Q: What does r²SCAN give for the antipolar Pbca phase of Hf0.5Zr0.5O2 with B substituted on 12.5% of the cation sites and 3.12% of the O sites vacant for charge compensation (relaxed lattice parameters and positions (zero stress), one Hf14Zr14B4O62 SQS, no configurational averaging) (remark: not checked against measurements)?
A: The energy relative to the polar Pca21 phase is -6.9 meV per formula unit.

Task: estimate the GGA-PBEsol result for antipolar orthorhombic (Pbca) ZrO2 co-doped with 6.25 cat.% In and 6.25 cat.% Nb (relaxed lattice parameters and positions (zero stress), one Zr28In2Nb2O64 SQS, no configurational averaging) (remark: not checked against measurements).
Answer: energy relative to the polar Pca21 phase -8.6 meV per formula unit

Task: estimate the r2SCAN+rVV10 result for baddeleyite-type HfO2 (P21/c) containing compensating V_O on 3.12% of the O sublattice and 12.5% Al (cation basis) that fills in turn neighboring cation planes whose normal is the polar phase's b axis (fully relaxed Hf28Al4O62 supercell) (remark: not checked against measurements).
Answer: energy relative to the polar Pca21 phase -41.9 meV per formula unit

Task: estimate the GGA-PBEsol result for HfO2 in the orthorhombic Pbcn structure with 25% Zr substitution on the cation sublattice (relaxed lattice parameters and positions (zero stress), one Hf24Zr8O64 SQS, no configurational averaging) (remark: not checked against measurements).
Answer: energy relative to the polar Pca21 phase 74.3 meV per formula unit

Task: estimate the r²SCAN result for oxygen-deficient m-Hf0.25Zr0.75O2, S.G. P21/c, 1.56% of the oxygen sublattice vacant without charge compensation (relaxed lattice parameters and positions (zero stress), one Zr24Hf8O63 SQS, no configurational averaging) (remark: not checked against measurements).
Answer: energy relative to the polar Pca21 phase -46.4 meV per formula unit

Q: What does HSE06 on r2SCAN+rVV10 geometries give for antipolar orthorhombic (Pbca) HfO2 co-doped with 3.12 cat.% Gd and 3.12 cat.% Ta (relaxed lattice parameters and positions (zero stress), one Hf30GdTaO64 SQS, no configurational averaging) (remark: not checked against measurements)?
A: The energy relative to the polar Pca21 phase is -13.3 meV per formula unit.

Q: What does r2SCAN+rVV10 give for titanium-doped ZrO2, monoclinic P21/c polymorph, 9.38% cation-site doping (relaxed lattice parameters and positions (zero stress), one Zr29Ti3O64 SQS, no configurational averaging) (remark: not checked against measurements)?
A: The energy relative to the polar Pca21 phase is -36.1 meV per formula unit.

Q: What does GGA-PBEsol give for HfO2:Yb (18.8 cat%) in the monoclinic P21/c phase with compensating V_O on 4.69% of sites (relaxed lattice parameters and positions (zero stress), one Hf26Yb6O61 SQS, no configurational averaging) (remark: not checked against measurements; the polar phase is strongly distorted; a more distorted form of the stress-free polar phase is lower)?
A: The energy relative to the polar Pca21 phase is -24.6 meV per formula unit.

Task: estimate the r2SCAN+rVV10 result for the antipolar Pbca phase of HfO2 with Y substituted on 12.5% of the cation sites and 3.12% of the O sites vacant for charge compensation (relaxed lattice parameters and positions (zero stress), one Hf28Y4O62 SQS, no configurational averaging) (remark: not checked against measurements).
Answer: energy relative to the polar Pca21 phase -5.0 meV per formula unit

Task: estimate the LDA result for Ge-doped t-Hf0.5Zr0.5O2 (P42/nmc) with 3.12% cation substitution and 1.56% of O sites vacant, the vacancies left uncompensated (relaxed lattice parameters and positions (zero stress), one Zr16Hf15GeO63 SQS, no configurational averaging) (remark: the same calculation in r2SCAN+rVV10 missed its lab check; the tetragonal cell is distorted, and is tetragonal only on average).
Answer: energy relative to the polar Pca21 phase 18.7 meV per formula unit

Task: estimate the GGA-PBEsol result for antipolar orthorhombic (Pbca) HfO2 co-doped with 6.25 cat.% Gd and 6.25 cat.% Ta (relaxed lattice parameters and positions (zero stress), one Hf28Gd2Ta2O64 SQS, no configurational averaging) (remark: not checked against measurements).
Answer: energy relative to the polar Pca21 phase -16.3 meV per formula unit

Task: estimate the r²SCAN result for antipolar orthorhombic (Pbca) Hf0.5Zr0.5O2 with Gd on 6.25% of the cation sites, Ce on 3.12% of the cation sites and compensating vacancies on 1.56% of the O sites (stress-free, one quasi-random Zr15Hf14Gd2CeO63 cell) (remark: not checked against measurements).
Answer: energy relative to the polar Pca21 phase -4.7 meV per formula unit